Computed values

Zn14As2S17 in Cm | r2SCAN+rVV10 | net magnetic moment μ 0.00 μB/atom
NaLi2BrCl2 in Cmc21 | r2SCAN | net magnetic moment μ 0.00 μB/atom
KHCl₂ in R3̄m, No. 166 | r2SCAN+rVV10 | net magnetic moment μ 0.00 μB/atom
ScRh₄PtP in P4/mmm, No. 123 | r2SCAN | net magnetic moment μ 0.00 μB/atom
SD-Li₂PO₂N | r2SCAN+rVV10 | net magnetic moment μ 0.00 μB/atom
Li₂VO₂N in C2/c, No. 15 | r2SCAN+rVV10 | net magnetic moment μ 0.00 μB/atom
thallium(I) tellurite (Tl₂TeO₃) in P6₃, No. 173 | HSE06 | net magnetic moment μ 0.00 μB/atom
NaNb₂S₄ in P2/m, No. 10 | r2SCAN+rVV10 | net magnetic moment μ 0.00 μB/atom
K2CoPt3Te6 in P-3m1 | r2SCAN+rVV10 | net magnetic moment μ 0.00 μB/atom
KPbBiF₈ in I4̄, No. 82 | r2SCAN | net magnetic moment μ 0.00 μB/atom
Zr₂Pt in I4/mmm, No. 139 | r2SCAN | net magnetic moment μ 0.00 μB/atom
Ag₂MnHfS₄ in Pm, No. 6 | r2SCAN+rVV10 | net magnetic moment μ 0.00 μB/atom